[r2SCAN meta-GGA] B₂GeS₄ in Cccm: distance to the next valence band = 0.61 eV
[r2SCAN+rVV10] Cs₃GeSe₃ in C2/c: distance to the next valence band = 0.00 eV
[r2SCAN meta-GGA] BeLa₃S₇Sb in P6₃: distance to the next valence band = 0.66 eV
[r2SCAN meta-GGA] Li₂S₄ScY in P2/m: distance to the next valence band = 0.00 eV
[r2SCAN meta-GGA] LaMg₃P₃ in R-3: distance to the next valence band = 0.13 eV
[r2SCAN+rVV10] CaAl2(CO3)2(OH)4·4H2O in P-1: distance to the next valence band = 0.00 eV
[r2SCAN meta-GGA] Na₂O₇PbV₂ in R32: distance to the next valence band = 0.57 eV
[r2SCAN+rVV10] Bi₃Mg₄Na in R-3m: distance to the next valence band = 0.00 eV
[r2SCAN+rVV10] NaBeCl3 in P-1: distance to the next valence band = 0.00 eV
[r2SCAN meta-GGA] coesite (O₂Si): distance to the next valence band = 0.04 eV
[r2SCAN meta-GGA] BaCr₂O₈Zn in R-3: distance to the next valence band = 0.01 eV
[r2SCAN meta-GGA] F₄KOV in P2₁/c: distance to the next valence band = 0.00 eV
[r2SCAN meta-GGA] AgInS₂ in Pna2₁: distance to the next valence band = 0.00 eV
[r2SCAN meta-GGA] AsO₇Sc₃ in C222₁: distance to the next valence band = 0.39 eV
[r2SCAN meta-GGA] Cs₃F₆Sc in P4/mnc: distance to the next valence band = 0.00 eV
[r2SCAN meta-GGA] NiOsSb₂Ti₂ in I-42d: distance to the next valence band = 0.08 eV